First-principles data

| crystal | symmetry | theory | remark | energy of mixing from PoAl2S4 and PoGa2S4 in the I4/m structure [meV/atom] |
|---|---|---|---|---|
| PoAlGaS4 | I-4, tetragonal | r2SCAN+D3(BJ) | doubtful: it includes the strain energy of another functional's geometry | 1.896 |